First-principles data

Si diffusion along the symmetric tilt grain boundary of hcp Ru with boundary plane (10-12) and tilt axis [1-210] was studied in RPBE (remark: the same calculation in r2SCAN missed its lab check), where its segregation energy referenced to the solute's lowest-energy site in bulk Ru (negative values favor segregation) equals -1.00 eV.
Within DFT-r2SCAN, C diffusion along the coincidence interface of Ru(0001) with N-terminated wurtzite AlN(000-1) (periodic interface cell with 4:3 surface cells, 30° between the lattices, AlN strain 0.5% × 0.5%) (remark: this method missed its lab check; an idealized interface) is found to have a segregation energy referenced to the solute's lowest-energy site in bulk Ru (negative values favor segregation) of -0.72 eV.